Simulation summary

| formula | space group | case | theory | result |
|---|---|---|---|---|
| Ti3Pt4Si4 | C2/m | neutral Pt-on-Ti antisite (13-fold site), 33-atom cell | r2SCAN+SOC | density of states within about 0.4 eV of the Fermi level 0.510 states/eV per atom |
| ordered AtBr0.5Cl2.5 | No. 8 | - | RS-DDH | calculated band gap 2.40 eV |
| HfMg2O4 (010) surface | No. 12 | 8.2 Å thick film | DFT (PBEsol) | electron affinity 2.67 eV |
| Ba3Sr2Ca | Cmmm | - | DFT (PBEsol) | density of states within about 0.2 eV of the Fermi level 1.293 states/eV per atom; shear modulus (Hill average) 6.33 GPa; Young's modulus (Hill average) 15.91 GPa; Poisson's ratio (Hill average) 0.256; longitudinal speed of sound in a polycrystal 2.415 km/s; transverse speed of sound in a polycrystal 1.383 km/s |
| Cu3Ni8 | No. 12 | - | EAM (force field) | shear modulus (Hill average) 73.32 GPa; Young's modulus (Hill average) 193.1 GPa; Poisson's ratio (Hill average) 0.317; longitudinal speed of sound in a polycrystal 5.569 km/s; transverse speed of sound in a polycrystal 2.883 km/s; elastic Debye temperature 428.2 K |
| Al3GaInP5 (100) surface | No. 44 | 3.9 Å thick film | HSE06 hybrid DFT | calculated smallest direct gap 2.616 eV |
| GaSI | No. 31 | - | HSE06+D3(BJ) | bulk modulus 22 GPa |
| Be2Si2AsP3 | No. 5 | - | r2SCAN meta-GGA | mean electron mass 0.35 m_e |